Simulation summary

r2SCAN on HSE06 geometries run on diamond cubic Si in Fd-3m, S on Si's site next to Sn on Si's site, charge +1, spin 1/2, about C3v symmetry, nucleus: Si with 4 Si at 2.35 to 2.37 Å, 3.76 Å from the atom with the most spin, mean of 6 alike (remark: probably depends on the cell's size; the isotropic part lacks core polarization) finished: isotropic ²⁹Si hyperfine coupling a = -14.7 MHz, axial ²⁹Si hyperfine coupling b (A∥ = a + 2b) = -0.89 MHz